DFT results

- reaction Si3H8* + I* → SiH3SiH2SiH2* + HI* on Mo/Si-terminated tetragonal MoSi2(110): harmonic transition-state theory on r²SCAN+rVV10//rev-vdW-DF2 (remark: the same calculation in rev-vdW-DF2 missed its lab check on barriers; an adsorbate has partly split) log10 of the forward rate constant in s⁻¹ at 200 °C, per site at unit coverages 0.5, log10 of the forward rate constant in s⁻¹ at 300 °C, per site at unit coverages 2.7, log10 of the forward rate constant in s⁻¹ at 400 °C, per site at unit coverages 4.3
- IrCl3* → IrCl2* + Cl* on Ir(111) precovered with 7.8 Si/nm², 1.03 nm² cell: harmonic transition-state theory on r²SCAN+rVV10//rev-vdW-DF2 (remark: the same calculation in rev-vdW-DF2 missed its lab check on clean surfaces' barriers; the surface itself rearranges; a pose with a barely broken bond is lower; an adsorbed state may be short-lived; it may split as it lands; may be too fast, as any rise to the separated fragments isn't counted) base-10 logarithm of the forward reaction rate constant in s⁻¹ at 200 °C 11.7, base-10 logarithm of the forward reaction rate constant in s⁻¹ at 300 °C 11.9, base-10 logarithm of the forward reaction rate constant in s⁻¹ at 400 °C 12.0
- the reaction Si3H8* → SiH3SiH2SiH2* + H* on Co/Si-terminated CoSi(100) precovered with 3.4 CH2CHCH2 per nm², 1.17 nm² cell: harmonic transition-state theory on RPBE//rev-vdW-DF2 (remark: the layer rearranges into a higher form than its reference, and a lower one may exist; it may split as it lands; the reactant is unbound in this method, so this means little) base-10 logarithm of the forward reaction rate constant in s⁻¹ at 200 °C 10.8, base-10 logarithm of the forward reaction rate constant in s⁻¹ at 300 °C 11.0, base-10 logarithm of the forward reaction rate constant in s⁻¹ at 400 °C 11.1
- the reaction Ru(acac)2(CO)2* → Ru(acac)2(CO)* + CO* on Ru(0001) precovered with 12.6 Si per nm², 1.59 nm² cell, acac: acetylacetonate: harmonic transition-state theory on rev-vdW-DF2 (remark: this method missed its lab check on clean surfaces' barriers; the surface itself rearranges; an adsorbed state may be short-lived; the layer has a lower arrangement that the search missed; the search may have missed a lower arrangement of the layer; DFT didn't follow the whole path; may be too fast, as any rise to the separated fragments isn't counted) base-10 logarithm of the forward reaction rate constant in s⁻¹ at 200 °C 1.1, base-10 logarithm of the forward reaction rate constant in s⁻¹ at 300 °C 3.0, base-10 logarithm of the forward reaction rate constant in s⁻¹ at 400 °C 4.3
- Si3H8* → SiH3SiH2* + SiH3* step on Si-terminated tetragonal-phase WSi2(112) at an Cl pre-coverage of 8.0 nm⁻², 1.24 nm² cell: harmonic transition-state theory on rev-vdW-DF2 (remark: this method missed its lab check on clean surfaces' barriers; the surface itself rearranges; the layer rearranges into a lower form than its reference; the layer has a lower arrangement that the search missed; counts from the reactant's rearranged layer; the top may be too high, as its layer is in a higher form than the reactant's; may include a further rebuilding of the surface) base-10 logarithm of the forward reaction rate constant in s⁻¹ at 200 °C -11.9, base-10 logarithm of the forward reaction rate constant in s⁻¹ at 300 °C -8.0, base-10 logarithm of the forward reaction rate constant in s⁻¹ at 400 °C -5.3
- dissociation of adsorbed SiH2Cl2 into adsorbed SiHCl2 and adsorbed H on Ni-terminated δ-Ni2Si(100), axes ordered b < a < c, at a CH2CHCH2 precoverage of 2.9 nm⁻², 1.05 nm² cell: harmonic transition-state theory on optB88-vdW//rev-vdW-DF2 (remark: the same calculation in rev-vdW-DF2 missed its lab check on clean surfaces' barriers; the layer rearranges into a higher form than its reference, and a lower one may exist) base-10 logarithm of the forward reaction rate constant in s⁻¹ at 200 °C 13.0, base-10 logarithm of the forward reaction rate constant in s⁻¹ at 300 °C 13.1, base-10 logarithm of the forward reaction rate constant in s⁻¹ at 400 °C 13.1, 300 °C reverse rate constant per site at unit coverages, log10(k/s⁻¹) 11.7, log10 of the reactive sticking coefficient at 300 °C, neglecting site blocking by the layer 0.0
- the reaction Ru(chd)(CO)3* → Ru(cyclo[CH2CHCHCHCHCH])(CO)3* + H* on Al-terminated RuAl(100) precovered with 1.9 CH3CH(CH2)CH3 per nm², 1.61 nm² cell, chd: 1,3-cyclohexadiene: harmonic transition-state theory on r²SCAN+rVV10//rev-vdW-DF2 (remark: the same calculation in rev-vdW-DF2 missed its lab check on clean surfaces' barriers; may be too fast, as any rise to the separated fragments isn't counted) base-10 logarithm of the forward reaction rate constant in s⁻¹ at 200 °C 3.3, base-10 logarithm of the forward reaction rate constant in s⁻¹ at 300 °C 5.1, base-10 logarithm of the forward reaction rate constant in s⁻¹ at 400 °C 6.4
- reaction Sc(N(CH3)2)3* → Sc(N(CH3)2)2* + N(CH3)2* on Sc/Si-terminated ScSi(010) (axes c < a < b): harmonic transition-state theory on RPBE//rev-vdW-DF2 base-10 logarithm of the forward reaction rate constant in s⁻¹ at 200 °C 4.6, base-10 logarithm of the forward reaction rate constant in s⁻¹ at 300 °C 6.1, base-10 logarithm of the forward reaction rate constant in s⁻¹ at 400 °C 7.1, 300 °C reverse rate constant per site at unit coverages, log10(k/s⁻¹) 10.9, log10 of the reactive sticking coefficient at 300 °C 0.0
- dissociation of adsorbed HCOOH to adsorbed COOH and H on Mo(110) with 2.3 preadsorbed acetylacetonate ligands per nm², 1.75 nm² cell, acac: acetylacetonate: harmonic transition-state theory on r²SCAN+rVV10//rev-vdW-DF2 (remark: the same calculation in rev-vdW-DF2 missed its lab check on clean surfaces' barriers; the layer has a lower arrangement that the search missed; the saddle is mainly another motion than the bond's breaking) base-10 logarithm of the forward reaction rate constant in s⁻¹ at 200 °C 10.9, base-10 logarithm of the forward reaction rate constant in s⁻¹ at 300 °C 11.3, base-10 logarithm of the forward reaction rate constant in s⁻¹ at 400 °C 11.5, 300 °C reverse rate constant per site at unit coverages, log10(k/s⁻¹) 3.3
- reaction Rh(acac)(CO)2* + H* → Rh(CO)2* + Hacac* on Rh(100), Hacac: acetylacetone (enol), acac: acetylacetonate: harmonic transition-state theory on r²SCAN+rVV10//rev-vdW-DF2 (remark: the same calculation in rev-vdW-DF2 missed its lab check on barriers; DFT didn't follow the whole path) log10 of the forward rate constant in s⁻¹ at 200 °C, per site at unit coverages -3.4, log10 of the forward rate constant in s⁻¹ at 300 °C, per site at unit coverages -0.4, log10 of the forward rate constant in s⁻¹ at 400 °C, per site at unit coverages 1.8, 300 °C reverse rate constant per site at unit coverages, log10(k/s⁻¹) 2.7
- the reaction CH3C(CH3)NCHCHN* → CH3C(CH2)NCHCHN* + H* on Al-terminated NiAl(100): harmonic transition-state theory on optB88-vdW//rev-vdW-DF2 (remark: the same calculation in rev-vdW-DF2 missed its lab check on barriers) base-10 logarithm of the forward reaction rate constant in s⁻¹ at 200 °C 2.8, base-10 logarithm of the forward reaction rate constant in s⁻¹ at 300 °C 4.7, base-10 logarithm of the forward reaction rate constant in s⁻¹ at 400 °C 6.0, 300 °C reverse rate constant per site at unit coverages, log10(k/s⁻¹) -1.4
- reaction Zr(CH2)(CH3)Cp2* → Zr(CH3)Cp2* + CH2* on Si-terminated ZrSi2(021) (axes c < a < b): harmonic transition-state theory on RPBE//rev-vdW-DF2 base-10 logarithm of the forward reaction rate constant in s⁻¹ at 200 °C 3.5, base-10 logarithm of the forward reaction rate constant in s⁻¹ at 300 °C 4.9, base-10 logarithm of the forward reaction rate constant in s⁻¹ at 400 °C 5.9, 300 °C reverse rate constant per site at unit coverages, log10(k/s⁻¹) 9.9